SnPb3Te4 (Pmn21) | r2SCAN+rVV10 | hole effective mass along c 0.20 m_e | hole effective mass along b 0.54 m_e | hole effective mass along the a axis 1.7 m_e
PbNa2Cl6 (R-3) | r2SCAN+rVV10 | hole eff. mass (ab plane) 7.3 m_e | hole effective mass along c 1.2 m_e